{"compound": "ZnTe with P impurities at 10^17 cm⁻³, grown at 700 °C under conditions corresponding to 0.5 on a scale from anion-poor (0) to anion-rich (1)", "method": "Our DFT code (r2SCAN)", "log10 of the hole concentration in cm⁻³": 17.67, "dopant chemical potential relative to saturation [eV]": -0.889}
{"compound": "LaNa", "space_group": "P4/nmm", "method": "DFT (r2SCAN)", "average volume per atom [Å^3/atom]": 37}
{"compound": "Li2Be3S4", "space_group": "P-4m2", "method": "DFT (r2SCAN)", "average volume per atom [Å^3/atom]": 14}
{"compound": "La2Hf5Be12", "space_group": "R-3m", "method": "DFT (r2SCAN)", "average volume per atom [Å^3/atom]": 15}
{"compound": "diamond cubic elemental silicon", "method": "G₀W₀@r2SCAN", "min. E_g^dir (G0W0, r2SCAN start) [eV]": 3.39, "E_g,dir − E_g (G0W0 on r2SCAN) [eV]": 2.07, "measured": "smallest direct gap = 3.3 eV (298 K)"}
{"compound": "SiC: 4H-SiC with 2 Al and 1 C added, and 3 Si removed, in charge state −2, structure de5e24", "method": "Our DFT code (PBEsol)", "energy change from the start [eV]": 0.00}
{"compound": "TaTl3S4(110)", "space_group": "I-43m", "method": "r2SCAN+rVV10", "electron affinity at the semilocal level [eV]": 2.86, "ionization energy (IE) calculated with a semilocal XC functional [eV]": 5.67}
{"compound": "Y3CNF2", "space_group": "R3m", "method": "hybrid DFT (HSE06)", "formation energy per atom [eV atom⁻¹]": -2.3}
{"compound": "sample of GaSe grown at 900 °C (anion share 1) with 10^16.6 Cd and 10^20.7 Te dopant atoms per cubic centimeter", "method": "Our DFT code (r2SCAN)", "log10 of the hole concentration in cm⁻³": 16.44, "log10 of the compensating charge density in cm⁻³": 14, "dopant chemical potential relative to saturation [eV]": -0.0845}
{"compound": "NiZrSb(101)", "space_group": "Pnma", "method": "PET-MAD, on a structure that it relaxed and DFT didn't", "MLIP adsorption energy E_ads of C at the MLIP-relaxed geometry [eV]": 1.28}
{"compound": "Au3VTe4", "space_group": "P-43m", "method": "hybrid DFT (HSE06)", "theoretical energy gap [eV]": 0.9}
{"compound": "ordered Cs0.5Li0.5Cl", "space_group": "P4/nmm", "method": "DFT (r2SCAN)", "net magnetization [μB/atom]": 0.0}
{"compound": "TmNi4Zn", "space_group": "F-43m", "method": "DFT (r2SCAN)", "average volume per atom [Å^3/atom]": 13}
{"compound": "Al6ThSmLa", "space_group": "P6mm", "system": "H at an interstitial site (H_i)", "method": "DFT (PBEsol)", "remark": "4f moments left out", "binding energy for single-H insertion [eV]": 0.51, "ΔV on adding one H atom [Å³]": 1.5, "change in total magnetization of the cell upon insertion of one H atom [Bohr magnetons]": 0.00}
{"compound": "GaSb grown in a hydrogen ambient (10^−0.5 bar, 550 °C, anion share 0.65) with Be at a doping level of 10^19.75 cm⁻³ and given a post-growth anneal at 550 °C", "method": "VASP (PBEsol with hybrid band edges)", "log10 of the hole concentration in cm⁻³": 19.75, "log10 of the compensating charge density in cm⁻³": 15.68, "log₁₀ solid solubility (cm⁻³)": 19.73, "dopant chemical potential relative to saturation [eV]": 0.00774}
{"compound": "Ca–P in GaN", "method": "VASP (PBE+U)", "trap energy E_T − E_V [eV]": 1.003, "PL energy [eV]": 1.90, "electron capture coefficient (radiative) [10⁻¹³ cm³/s]": 0.184}
{"compound": "CoIrP", "space_group": "P4/nmm", "system": "(001) surface", "method": "PET-MAD, on a structure that it relaxed and DFT didn't", "MLIP adsorption energy E_ads of N at the MLIP-relaxed geometry [eV]": -0.44, "MLIP adsorption energy E_ads of O at the MLIP-relaxed geometry [eV]": 0.45, "adsorption energy of N relative to that of O from a machine-learned potential (structures relaxed with the same potential) [eV]": -0.89}
{"compound": "Sn2InPt2", "space_group": "P-3m1", "method": "DFT (r2SCAN)", "net magnetization [μB/atom]": 0.0}
{"compound": "Σ5(310) Al bicrystal with Ca and H at the boundary", "method": "VASP (PBEsol)", "boundary energy σ_GB [J/m2]": -0.603, "ΔE_seg [eV per solute]": -0.930, "expansion normal to the grain boundary [Å]": 1.34}
{"compound": "HfO2: polar orthorhombic HfO2 with 1 N, 1 Y and 1 H added, and 1 Hf and 1 O removed, in charge state −1, structure 57269b", "method": "Our DFT code (PBEsol)", "energy change from the start [eV]": -0.68}
{"compound": "Re2W4B3", "space_group": "I4/mcm", "method": "DFT (r2SCAN)", "average volume per atom [Å^3/atom]": 12}
{"compound": "Sn2CuNi(10-10)", "space_group": "P-3m1", "method": "RPBE", "RPBE adsorption energy of C [eV]": 3.33, "RPBE E_ad(CH3) [eV]": 0.79, "ΔE(*C) − ΔE(*CH3) (GGA-RPBE) [eV]": 2.54}
{"compound": "InTlF6(01-12)", "space_group": "R-3", "system": "atoms: as cut", "method": "r2SCAN+rVV10", "ionization energy (IE) calculated with a semilocal XC functional [eV]": 11.36, "electron affinity at the semilocal level [eV]": 8.03}
{"compound": "Tl3SeBr", "space_group": "Cmc21", "method": "DFT (r2SCAN)", "net magnetization [μB/atom]": 0.0}